{"compound": "reaction PbCl2(g) + e⁻ → PbCl⁺(g) + Cl⁻(g) + e⁻", "method": "PBE0-D3(BJ)//ωB97X-D3(BJ)", "remark": "not checked against measurements", "thermodynamic threshold (T = 0 K) [eV]": 7.32}
{"compound": "Ta(OH) + F⁺ + 2e⁻ channel in the electron ionization of gas-phase TaF(OH)", "method": "r2SCAN-D4//ωB97X-D3(BJ)", "remark": "not checked against measurements; a ground state's spin is unsure", "thermodynamic threshold (T = 0 K) [eV]": 24.60}